Simulation summary

Q: What does r²SCAN give for Ta8Ni3Pt (#72)?
A: The density of states within about 0.4 eV of the Fermi level is 0.793 states/eV per atom and the energy relative to the P422 order is -2.869 meV/atom.

Task: estimate the MS-PBEl result for Y4SiGeTe2 (Imma) (Imma order with 62% unlike pairs).
Answer: density of states within about 0.4 eV of the Fermi level 0.266 states/eV per atom

Task: estimate the GGA-PBEsol result for Sc2CrNi9 (#123) (on the lattice of Sc2CrPt9).
Answer: density of states within about 0.4 eV of the Fermi level 1.359 states/eV per atom, spin polarisation near the Fermi level 37.23 % and largest spin moment on one atom 2.348 μB

Task: estimate the GGA-PBEsol result for CrWRh10 (Cm) (on the lattice of CrWCo10).
Answer: density of states within about 0.4 eV of the Fermi level 0.748 states/eV per atom

Task: estimate the HSE06 result for Hf3Ti2Se9Te (P3m1).
Answer: density of states within about 0.4 eV of the Fermi level 0.158 states/eV per atom

Q: What does LAK give for Hf4GaS8 (#216) (on the lattice of Ti4GaS8)?
A: The density of states within about 0.4 eV of the Fermi level is 0.320 states/eV per atom.

Q: What does LDA give for Ta5NbMo6 (#71) (-4.5% biaxial strain in the (100) plane)?
A: The density of states within about 0.4 eV of the Fermi level is 0.656 states/eV per atom.

Q: What does r²SCAN+rVV10 give for MnCoNi2 (#47)?
A: The density of states within about 0.4 eV of the Fermi level is 0.876 states/eV per atom and the largest spin moment on one atom is 3.492 μB.